First-principles data

* PbCd$_4$Te$_4$Se (Imm2): PET-MAD-S 1.6+D3(BJ) (machine-learned potential) (remark: doubtful: the cell and its end members may not have kept one structure) energy of mixing from PbCd4Te5 and PbCd4Se5 in the Imm2 structure 0.625 meV/atom